DFT results

La<sub>3</sub>AuO(031) slab [No. 62] | r²SCAN | work function Φ: 2.98 eV